Simulation summary

formula & symmetry & case & method & remark & calculated energy band gap [eV] & experiment \\
\hline
caesium borohydride (CsBH$_{4}$) & No. 216 & - & evGW0@r2SCAN & - & 9.19 & - \\
Sc5Ag4In & P4/mmm & (110) surface, 9.6 Å film & HSE06 & - & 0.00 & - \\
intermetallic HfAgCuIn & No. 216 & - & HSE06 & - & 0.00 & - \\
Sc2Sb & - & (101) film, about 7 Å thick, with Lu for the outermost Sc & HSE06 & - & 0.00 & - \\
yttrium carbide Y$_{3}$C$_{2}$ & No. 164 & (11-20) surface plane, 7.2-Å-thick slab & SG4 & doubtful: the gap is so narrow that the bands may be crossed or inverted & 0.10 & - \\
magnesium gold germanide Mg$_{3}$Au$_{2}$Ge$_{4}$ & No. 12 & - & HSE06 & - & 0.00 & - \\
intermetallic Pd$_{6}$InBi$_{2}$ & No. 189 & - & HSE12s & - & 0.00 & - \\
intermetallic Ca$_{3}$Pd$_{4}$Sn$_{2}$(010) & No. 12 & 4.5-Å-thick slab & r2SCAN & - & 0.00 & - \\
barium zinc oxysulfide (BaZnOS) & No. 36 & - & evGW@r2SCAN & - & 4.18 & BaZnOS (orthorhombic): band gap 3.9 eV \\
Zr2CrN3 & Immm & (010) surface, 6.7 Å film & HSE06 & - & 0.00 & - \\
potassium gold phosphide K$_{5}$AuP$_{2}$ & No. 166 & (11-20) surface plane, 8.3-Å-thick slab & r2SCAN & doubtful: so small a gap may close between the k-points & 0.06 & - \\
barium tin oxide Ba$_{2}$Sn$_{3}$O$_{8}$ & No. 12 & (110) surface plane, 17.1-Å-thick slab & HSE06 & - & 3.60 & - \\
intermetallic Nb$_{5}$Ru$_{6}$Pd & No. 71 & - & r2SCAN & - & 0.00 & - \\
intermetallic TaW$_{4}$Mo$_{4}$(100) & No. 139 & 9.5-Å-thick slab & HSE06 & - & 0.00 & - \\
intermetallic CoNi$_{5}$(11-20) & No. 187 & 3.7-Å-thick slab & HSE06 & - & 0.00 & - \\
intermetallic ZrAgAl(11-20) & No. 187 & 6.7-Å-thick slab & HSE06 & - & 0.00 & - \\